Ir7V [Fm-3m], neutral N(i) center, 32-atom cell / HSE06 / DOS within ~0.4 eV of EF: 0.573 states/eV per atom